Simulation summary

Q: What does DFT-r2SCAN give for Li2CdGe (Fm-3m)?
A: The formation enthalpy is -0.25 eV atom⁻¹.

Q: What does rVV10 give for tetragonal La₂Ag₂Ge₃O₁₀ (I4/mmm) (remark: doubtful: it includes the strain energy of another functional's geometry)?
A: The formation enthalpy is -1.93 eV atom⁻¹.

Task: estimate the DFT-PBE result for trigonal Cd₂AsI (P3m1).
Answer: formation enthalpy -0.31 eV atom⁻¹

Q: What does DFT-PBEsol give for orthorhombic CrMnTe₂ (Pmma) (relaxed from Pmma)?
A: The formation enthalpy is 0.02 eV atom⁻¹.

Q: What does DFT-PBE give for orthorhombic Co₂NiSi₆ (Cmmm) (remark: doubtful: it includes the strain energy of another functional's geometry)?
A: The formation enthalpy is -0.44 eV atom⁻¹.

Q: What does MACE-MPA-0 (machine-learned potential) give for Hg2SSe (R-3m)?
A: The formation enthalpy is -0.01 eV atom⁻¹.

Task: estimate the TPSS result for Al4PAs3 (Pmm2) (remark: doubtful: it includes the strain energy of another functional's geometry).
Answer: formation enthalpy -0.52 eV atom⁻¹

Q: What does LAK give for Li2TaNbO6 (Pmm2) (remark: doubtful: it includes the strain energy of another functional's geometry)?
A: The formation enthalpy is -2.79 eV atom⁻¹.

Q: What does rev-vdW-DF2 give for CrS2 (I-42d) (remark: doubtful: the cells may be in different spin or electronic states, so their differences needn't come from the stated change)?
A: The formation enthalpy is -0.45 eV atom⁻¹.

Task: estimate the WC result for orthorhombic BaSr₂Ti₃O₉ (Cmmm).
Answer: formation enthalpy -3.48 eV atom⁻¹

Q: What does MACE-MPA-0 (machine-learned potential) give for cubic MgPbO₃ (Pm3̄m)?
A: The formation enthalpy is -0.95 eV atom⁻¹.

Task: estimate the MACE-MPA-0 (machine-learned potential) result for trigonal NbSi₃C₃Sn (P3m1) (remark: doubtful: it includes the strain energy of another functional's geometry).
Answer: formation enthalpy 0.01 eV atom⁻¹